DFT-PBEsol run on Li2Hg2PSb [R3m, no. 160] finished: formation energy from the elements = -0.29 eV atom⁻¹
DFT-r2SCAN run on RhCu4Al5 [P4/mmm, no. 123] finished: formation energy from the elements = -0.39 eV atom⁻¹
DFT (LDA) run on La6MnZnN2 [I4/mmm, no. 139] finished: formation energy from the elements = -0.60 eV atom⁻¹
DFT-r2SCAN run on WNi3 [P63/mmc, no. 194] finished: formation energy from the elements = 0.01 eV atom⁻¹
DFT-PBEsol run on BaPbHfZrO6 [Cm, no. 8] finished: formation energy from the elements = -2.97 eV atom⁻¹
DFT-r2SCAN run on Ti3Pt3GeSi2 [Imm2, no. 44] finished: formation energy from the elements = -1.04 eV atom⁻¹
PET-MAD-S 1.6 (machine-learned potential) run on Ba3Be2As4 [C2/m, no. 12] finished: formation energy from the elements = -0.95 eV atom⁻¹
BEEF-vdW run on Sn3Se4 [C2/m, no. 12] (remark: doubtful: it includes the strain energy of another functional's geometry) finished: formation energy from the elements = -0.35 eV atom⁻¹
DFT-PBEsol run on Pb2BiNbO6 [C2/m, no. 12] finished: formation energy from the elements = -1.71 eV atom⁻¹
DFT (LDA) run on Zr3Mg2 [R-3m, no. 166] (remark: doubtful: it includes the strain energy of another functional's geometry) finished: formation energy from the elements = 0.16 eV atom⁻¹
BEEF-vdW run on Bi2Sb4O8S [P-1] finished: formation energy from the elements = -1.21 eV atom⁻¹
DFT-HSE06 run on Rb2TlKH4 [Cmmm] finished: formation energy from the elements = -0.02 eV atom⁻¹
DFT-HSE06 run on TiMoPtAl5 [Pmm2, no. 25] finished: formation energy from the elements = -0.55 eV atom⁻¹
DFT (LDA) run on half-Heusler TiCoAs [F-43m, no. 216] finished: formation energy from the elements = -0.97 eV atom⁻¹
DFT-PBEsol run on Al2LaCu [F-43m, no. 216] finished: formation energy from the elements = -0.20 eV atom⁻¹
r2SCAN+rVV10 run on ordered Mg0.75Cd0.25O [Cmmm, no. 65] finished: formation energy from the elements = -2.56 eV atom⁻¹